Computed values

[B2GP-PLYP-D3(BJ)//ωB97X-D3(BJ)] the gas-phase dissociative ionization e⁻ + MnCl(CO) → MnCl⁺ + CO + 2 e⁻ (remark: not checked against measurements; spin-contaminated): thermochemical threshold at 0 K = 8.14 eV
[GGA-PBEsol] Si at the coincidence interface of Ru(0001) with N-terminated TiN(111), one solute atom per 1.01 nm², matched at 16:13 surface cells, rotated by 13.9°, TiN strained by 0.3% and 0.3% (remark: the same calculation in r2SCAN missed its lab check; an idealized interface, with no sites tried inside the TiN): Rice-Wang change in work of separation per solute atom, solute on the Ru fracture surface (negative if embrittling) = -0.54 eV
[ωB97M-V/SMD//B3LYP-D4 with no outer waters and a literature proton hydration energy] aqueous half-reaction [VO2Cl(OH)]⁻ + H2O + e⁻ ⇌ [VOCl(OH)3]²⁻ (remark: this method missed its lab check; the method's mean absolute error on like measurements is 0.49 V): E°_red (vs. SHE) = -0.02 V
[LAK on r2SCAN geometries] amorphous In-Ga oxide (In:Ga = 3:1), O atom (bonded to 2 In and 1 Ga; 2.41 Å from the defect) at interstitial H (charge -1; as a hydroxyl; nearest metals In at 2.6 Å, In at 2.7 Å, In at 2.8 Å, In at 2.9 Å and In at 3.1 Å) (remark: such values missed their lab check; a learned potential made the glass; it may ionize in a larger cell; metals trap two of the electrons, and in HSE06 such forms are almost never as stable as charge +1): ¹⁷O quadrupolar coupling constant C_Q = 4.81 MHz
[RPBE] WSi2 (space group I4/mmm), C11b structure, in shear on (001) along [100], other stresses relaxed (remark: past the first instability in r2SCAN): true shear stress τ at γ = 24.5% = 36.0 GPa, true shear stress τ at γ = 25.4% = 36.1 GPa, true shear stress τ at γ = 26.2% = 36.1 GPa, true shear stress τ at γ = 27.1% = 35.2 GPa, true shear stress τ at γ = 28% = 33.1 GPa
[ωB97M(2)//PBE0-D3(BJ)] gaseous ReBr5: EBS(MS = 0) − E(S = 1) = 26.1 kJ mol⁻¹
[LAK on r2SCAN geometries] a-InGaZnO4 at a low density of 5.24 g/cm³, In atom (bonded to 5 O and 1 H; to 6 O without the defect; 2.29 Å from the defect) at an O vacancy holding two H (charge +2; as one H on metal and a hydroxyl; the missing O was bonded to 2 In and 1 Ga; nearest metals Ga at 1.8 Å, In at 2.3 Å, In at 2.4 Å, Ga at 3.2 Å and In at 3.4 Å) (remark: such values missed their lab check, which had only other elements; a learned potential made the glass): quadrupole coupling constant C_Q of ¹¹⁵In = -148 MHz
[rev-vdW-DF2] MoCl5 adsorbed on Si-terminated tetragonal MoSi2(112) precovered with 16.9 Si per nm², 1.24 nm² cell (remark: this method missed its lab check on clean surfaces; the surface itself rearranges; the layer rearranges into a lower form than its reference; an adsorbed state may be short-lived; the layer has a lower arrangement that the search missed): ΔE_ads relative to the clean surface (positive = weaker adsorption) = 0.38 eV
[CCSD(T)//ωB97X-D3(BJ)] gas-phase dissociative ionization e⁻ + SiH3(StBu) → SiH2(StBu)⁺ + H + 2 e⁻ (remark: not checked against measurements): thermochemical threshold at 0 K = 10.46 eV
[CCSD(T)//ωB97X-D3(BJ)] removal of one fluorine atom from an isolated InH2F molecule to leave InH2 (remark: not checked against measurements): bond dissociation energy D_0 = 5.13 eV
[optB88-vdW//PBE0-D3(BJ)] gas-phase reaction SiH3N(C(CH3)(NCH(CH3)2))(CH(CH3)2) → HiPr-amd + SiH2, HiPr-amd: N,N'-diisopropylacetamidine (remark: not checked against measurements): ΔH_rxn at 298 K = 264.8 kJ mol⁻¹
[LAK on r2SCAN geometries] a-InGaZnO (In:Ga:Zn = 3:1:1), In atom (bonded to 5 O and 1 H; to 6 O without the defect; 2.06 Å from the defect) at an O vacancy holding one H (charge +1; as H on metal; the missing O was bonded to 3 In and 1 Ga; nearest metals Ga at 1.7 Å, In at 2.3 Å, In at 2.6 Å, In at 2.7 Å and In at 3.3 Å) (remark: such values missed their lab check, which had only other elements; a learned potential made the glass): quadrupole coupling constant C_Q of ¹¹⁵In = -142 MHz
[HSE06 on r2SCAN geometries] amorphous In-Ga-Zn oxide (In:Ga:Zn = 1:4:1), O atom (bonded to 2 In and 1 Ga; 3.18 Å from the defect) at interstitial H (charge -1; as H on metal; nearest metals Ga at 1.6 Å, Ga at 2.9 Å, Ga at 3.1 Å, In at 3.2 Å and In at 3.2 Å) (remark: such values missed their lab check; a learned potential made the glass; usually not the lowest form at this charge; includes a lasting rearrangement of the glass): ¹⁷O quadrupolar coupling constant C_Q = 4.55 MHz
[LDA on r2SCAN+rVV10 geometries] (010)-oriented 180° domain boundary in polar orthorhombic HfO2, space group Pca2_1, with the tetragonal pattern reversed and the polar layers in register, which is locally Pbca, strained across the polar axis by 0% along a and +1.5% along b (remark: not checked against measurements): DW energy = -25.4 mJ/m², barrier to translate the whole wall by one step with each O remaining in its original cation tetrahedron = 582.9 mJ/m²
[PBEsol on rescaled r2SCAN geometries] Ag (space group Fm-3m, No. 225), freestanding 3.08 nm thick membrane with (100) surface orientation, made, 15-layer slab (remark: this method missed its lab check on elements' work functions): work function Φ = 4.38 eV
[optB88-vdW//r2SCAN+rVV10] clean (0001) surface of ruthenium, reaction Ru(chd)(CO)3 → Ru(chd)(CO)3* (between the inhibitors; Ru(chd)(CO)3 = tricarbonyl(1,3-cyclohexadiene)ruthenium) at a full inhibitor layer of 3-hexyne (bound by hexyne → C6H9* + ½ H2; 3.2 per nm²), less one molecule per cell,, 1.57 nm² supercell (remark: not checked against measurements; other bonds change too; the inhibitors move aside, over an unknown barrier): final-state energy with products adsorbed, relative to reactants at infinite separation = -2.06 eV